Simulation summary

crystal, symmetry, case, functional, result
calcium lead iron oxide CaPbFe2O6, "R32, #155", -, r2SCAN+rVV10, ρ 6.91 g/cm3; energy above the convex hull of competing phases 39 meV/atom; cohesive energy Ec 5.08 eV per atom
cadmium chromium oxide CdCr2O7, "Pnnm, #58", no spin, r2SCAN+U, ρ 2.76 g/cm3
calcium lanthanum ruthenium oxide Ca2LaRuO6, "P21, #4", -, r2SCAN, largest site-resolved magnetic moment 1.55 Bohr magnetons; magnetisation μ0M 0.00 T; energy gain of the FM state over the most stable alternative spin configuration -15 meV per magnetic atom
Hf2Ni2Sn, P42/mnm, -, r2SCAN, formation energy from the elements -0.58 eV per atom